Relaxed structures from a DFT study of Hf(NH3)Cl3 adsorbed on Hf/N-terminated HfN(100)

They can include metastable forms and reference structures, such as a clean host or a free molecule. Learned potentials proposed many of the starting structures, and made any amorphous part.

A slab (Cl3H3Hf41N41), relaxed in rev-vdW-DF2 with the first 40 atoms held:
88
Lattice="10.1277 0 0 0 10.1277 0 0 0 25" pbc="T T F"
N 0.01 0 6
Hf 5.074 0 6
N 3.048 1.013 6
Hf 8.112 1.013 6
Hf 1.023 2.026 6
N 6.087 2.026 6
Hf 4.061 3.038 6
N 9.125 3.038 6
N 2.035 4.051 6
Hf 7.099 4.051 6
Hf 0.01 5.064 6
N 5.074 5.064 6
Hf 3.048 6.077 6
N 8.112 6.077 6
N 1.023 7.089 6
Hf 6.087 7.089 6
N 4.061 8.102 6
Hf 9.125 8.102 6
Hf 2.035 9.115 6
N 7.099 9.115 6
Hf 0.01 0 8.265
N 5.074 0 8.265
Hf 3.048 1.013 8.265
N 8.112 1.013 8.265
N 1.023 2.026 8.265
Hf 6.087 2.026 8.265
N 4.061 3.038 8.265
Hf 9.125 3.038 8.265
Hf 2.035 4.051 8.265
N 7.099 4.051 8.265
N 0.01 5.064 8.265
Hf 5.074 5.064 8.265
N 3.048 6.077 8.265
Hf 8.112 6.077 8.265
Hf 1.023 7.089 8.265
N 6.087 7.089 8.265
Hf 4.061 8.102 8.265
N 9.125 8.102 8.265
N 2.035 9.115 8.265
Hf 7.099 9.115 8.265
Hf 8.104 1 10.519
Hf 1.023 2.022 10.52
Hf 4.069 3.052 10.514
Hf 7.091 4.081 10.521
Hf 10.123 5.074 10.514
Hf 3.075 6.089 10.52
Hf 9.098 8.096 10.521
Hf 2.045 9.108 10.515
Hf 5.077 10.098 10.52
N 3.056 1.014 10.567
N 6.086 2.029 10.562
N 9.119 3.037 10.558
N 2.032 4.058 10.556
N 5.073 5.064 10.565
N 8.114 6.081 10.566
N 1.022 7.089 10.568
N 4.067 8.097 10.582
N 7.096 9.117 10.566
N 0.007 10.12 10.555
Hf 6.086 7.09 10.659
Hf 0.017 0.006 12.697
Hf 3.037 1.019 12.712
Hf 6.085 2.027 12.694
Hf 9.131 3.034 12.695
Hf 2.028 4.046 12.694
Hf 1.019 7.092 12.71
N 5.06 0.041 12.781
N 8.12 1.042 12.798
N 1.019 2.027 12.848
N 4.048 3.014 12.795
N 7.104 4.029 12.798
Hf 5.045 5.041 12.826
N 0.03 5.054 12.802
N 3.009 6.062 12.781
Hf 8.147 6.059 12.822
Hf 4.01 8.129 12.842
N 9.143 8.114 12.798
N 2.016 9.122 12.845
Hf 7.103 9.152 12.828
N 6.104 7.081 12.874
Hf 5.92 7.173 15.042
Cl 4.862 4.933 15.447
Cl 8.211 6.031 15.409
Cl 7.072 9.364 15.448
H 3.915 8.247 16.463
N 4.704 7.787 16.949
H 4.32 7.021 17.511
H 5.137 8.478 17.571

A slab (Cl3H3Hf41N41), relaxed in rev-vdW-DF2 with the first 40 atoms held:
88
Lattice="10.1277 0 0 0 10.1277 0 0 0 25" pbc="T T F"
N 0.01 0 6
Hf 5.074 0 6
N 3.048 1.013 6
Hf 8.112 1.013 6
Hf 1.023 2.026 6
N 6.087 2.026 6
Hf 4.061 3.038 6
N 9.125 3.038 6
N 2.035 4.051 6
Hf 7.099 4.051 6
Hf 0.01 5.064 6
N 5.074 5.064 6
Hf 3.048 6.077 6
N 8.112 6.077 6
N 1.023 7.089 6
Hf 6.087 7.089 6
N 4.061 8.102 6
Hf 9.125 8.102 6
Hf 2.035 9.115 6
N 7.099 9.115 6
Hf 0.01 0 8.265
N 5.074 0 8.265
Hf 3.048 1.013 8.265
N 8.112 1.013 8.265
N 1.023 2.026 8.265
Hf 6.087 2.026 8.265
N 4.061 3.038 8.265
Hf 9.125 3.038 8.265
Hf 2.035 4.051 8.265
N 7.099 4.051 8.265
N 0.01 5.064 8.265
Hf 5.074 5.064 8.265
N 3.048 6.077 8.265
Hf 8.112 6.077 8.265
Hf 1.023 7.089 8.265
N 6.087 7.089 8.265
Hf 4.061 8.102 8.265
N 9.125 8.102 8.265
N 2.035 9.115 8.265
Hf 7.099 9.115 8.265
Hf 8.125 1.005 10.514
Hf 1.035 1.999 10.52
Hf 4.054 3.029 10.515
Hf 7.096 4.051 10.52
Hf 0.02 5.079 10.514
Hf 3.042 6.104 10.521
Hf 6.074 7.097 10.519
Hf 9.155 8.111 10.521
Hf 5.044 10.125 10.52
N 0.01 0.001 10.565
N 3.043 1.007 10.583
N 6.088 2.018 10.567
N 9.131 3.042 10.556
N 2.035 4.052 10.568
N 5.066 5.067 10.555
N 8.111 6.083 10.558
N 1.027 7.088 10.566
N 4.063 8.106 10.566
N 7.103 9.116 10.562
Hf 2.036 9.116 10.659
Hf 6.093 2.037 12.712
Hf 9.12 3.046 12.694
Hf 2.038 4.055 12.71
Hf 5.08 5.057 12.697
Hf 8.108 6.071 12.695
Hf 7.1 9.117 12.694
N 5.115 0.014 12.781
Hf 10.114 0.029 12.826
N 8.088 1.026 12.795
Hf 3.075 1.065 12.843
N 1.008 2.065 12.781
N 4.068 3.058 12.845
N 7.101 4.055 12.848
N 0.001 5.044 12.802
N 3.06 6.059 12.798
Hf 1.005 7.055 12.822
N 6.115 7.081 12.798
Hf 4.098 8.098 12.828
N 9.103 8.098 12.798
N 2.027 9.098 12.874
Hf 2.117 9.282 15.042
Cl 10.006 0.212 15.447
Cl 0.977 6.99 15.41
Cl 4.31 8.131 15.448
H 3.135 1.181 16.476
N 2.72 0.365 16.957
H 1.953 0.706 17.545
H 3.445 10.079 17.553

A slab (Cl3H3Hf41N41), relaxed in rev-vdW-DF2 with the first 40 atoms held:
88
Lattice="10.1277 0 0 0 10.1277 0 0 0 25" pbc="T T F"
N 0.01 0 6
Hf 5.074 0 6
N 3.048 1.013 6
Hf 8.112 1.013 6
Hf 1.023 2.026 6
N 6.087 2.026 6
Hf 4.061 3.038 6
N 9.125 3.038 6
N 2.035 4.051 6
Hf 7.099 4.051 6
Hf 0.01 5.064 6
N 5.074 5.064 6
Hf 3.048 6.077 6
N 8.112 6.077 6
N 1.023 7.089 6
Hf 6.087 7.089 6
N 4.061 8.102 6
Hf 9.125 8.102 6
Hf 2.035 9.115 6
N 7.099 9.115 6
Hf 0.01 0 8.265
N 5.074 0 8.265
Hf 3.048 1.013 8.265
N 8.112 1.013 8.265
N 1.023 2.026 8.265
Hf 6.087 2.026 8.265
N 4.061 3.038 8.265
Hf 9.125 3.038 8.265
Hf 2.035 4.051 8.265
N 7.099 4.051 8.265
N 0.01 5.064 8.265
Hf 5.074 5.064 8.265
N 3.048 6.077 8.265
Hf 8.112 6.077 8.265
Hf 1.023 7.089 8.265
N 6.087 7.089 8.265
Hf 4.061 8.102 8.265
N 9.125 8.102 8.265
N 2.035 9.115 8.265
Hf 7.099 9.115 8.265
Hf 8.122 1.006 10.515
Hf 1.026 1.995 10.52
Hf 4.053 3.025 10.519
Hf 7.099 4.048 10.52
Hf 0.018 5.077 10.514
Hf 3.04 6.107 10.521
Hf 6.072 7.1 10.514
Hf 9.152 8.114 10.52
Hf 5.046 10.122 10.521
N 3.044 1.014 10.566
N 6.083 2.017 10.555
N 9.133 3.039 10.567
N 2.035 4.054 10.562
N 5.068 5.062 10.558
N 8.109 6.083 10.556
N 1.022 7.09 10.565
N 4.063 8.106 10.567
N 7.099 9.114 10.568
N 0.016 10.122 10.583
Hf 2.035 9.115 10.659
Hf 6.094 2.032 12.697
Hf 9.114 3.044 12.712
Hf 2.034 4.052 12.694
Hf 5.08 5.059 12.695
Hf 8.105 6.072 12.694
Hf 7.096 9.117 12.71
N 5.092 0.012 12.798
Hf 10.086 0.026 12.843
N 8.093 1.02 12.846
Hf 3.052 1.05 12.828
N 1.009 2.067 12.781
N 4.069 3.067 12.798
N 7.096 4.052 12.848
N 10.124 5.04 12.795
N 3.053 6.055 12.798
Hf 0.994 7.066 12.826
N 6.107 7.08 12.802
Hf 4.096 8.084 12.822
N 9.085 8.087 12.78
N 2.053 9.107 12.874
Hf 1.869 9.196 15.042
Cl 3.02 1.261 15.447
Cl 0.81 6.958 15.447
Cl 4.161 8.057 15.41
H 9.947 0.035 16.482
N 0.658 9.792 16.959
H 1.05 0.42 17.53
H 0.357 9.027 17.572

A slab (Cl3H3Hf41N41), relaxed in rev-vdW-DF2 with the first 40 atoms held:
88
Lattice="10.1277 0 0 0 10.1277 0 0 0 25" pbc="T T F"
N 0.01 0 6
Hf 5.074 0 6
N 3.048 1.013 6
Hf 8.112 1.013 6
Hf 1.023 2.026 6
N 6.087 2.026 6
Hf 4.061 3.038 6
N 9.125 3.038 6
N 2.035 4.051 6
Hf 7.099 4.051 6
Hf 0.01 5.064 6
N 5.074 5.064 6
Hf 3.048 6.077 6
N 8.112 6.077 6
N 1.023 7.089 6
Hf 6.087 7.089 6
N 4.061 8.102 6
Hf 9.125 8.102 6
Hf 2.035 9.115 6
N 7.099 9.115 6
Hf 0.01 0 8.265
N 5.074 0 8.265
Hf 3.048 1.013 8.265
N 8.112 1.013 8.265
N 1.023 2.026 8.265
Hf 6.087 2.026 8.265
N 4.061 3.038 8.265
Hf 9.125 3.038 8.265
Hf 2.035 4.051 8.265
N 7.099 4.051 8.265
N 0.01 5.064 8.265
Hf 5.074 5.064 8.265
N 3.048 6.077 8.265
Hf 8.112 6.077 8.265
Hf 1.023 7.089 8.265
N 6.087 7.089 8.265
Hf 4.061 8.102 8.265
N 9.125 8.102 8.265
N 2.035 9.115 8.265
Hf 7.099 9.115 8.265
Hf 5.077 0 10.52
Hf 8.119 1.022 10.515
Hf 1.011 2.052 10.521
Hf 4.048 3.046 10.514
Hf 7.129 4.054 10.52
Hf 3.018 6.068 10.521
Hf 6.1 7.082 10.519
Hf 9.131 8.075 10.521
Hf 2.025 9.1 10.514
N 0.011 -0.001 10.568
N 3.042 1.009 10.556
N 6.085 2.034 10.567
N 9.13 3.045 10.582
N 2.035 4.051 10.565
N 5.071 5.063 10.562
N 8.111 6.073 10.566
N 1.019 7.091 10.567
N 4.062 8.096 10.558
N 7.107 9.112 10.555
Hf 0.01 5.063 10.659
Hf 3.053 1.005 12.694
Hf 6.08 2.014 12.712
Hf 5.073 5.062 12.694
Hf 4.066 8.108 12.695
Hf 7.093 9.122 12.697
Hf 0.008 10.124 12.71
N 8.105 0.993 12.845
N 1.038 1.986 12.781
N 4.085 3.025 12.795
Hf 9.098 2.987 12.843
Hf 2.059 4.022 12.826
N 7.058 4.037 12.781
N 3.07 6.081 12.798
Hf 8.075 6.08 12.828
Hf 1.041 7.124 12.822
N 6.058 7.098 12.798
N 9.113 8.12 12.798
N 2.045 9.135 12.802
N 5.072 10.124 12.848
N 0.018 5.081 12.874
Hf 10.055 4.897 15.042
Cl 2.166 3.839 15.447
Cl 7.863 6.048 15.448
Cl 1.069 7.188 15.41
H 8.97 2.902 16.47
N 9.441 3.686 16.953
H 0.08 3.293 17.508
H 8.76 4.125 17.581
